DFT results

1. HfS₆SnW in P3m1, trigonal: r²SCAN+rVV10 volume per atom 21 Å^3/atom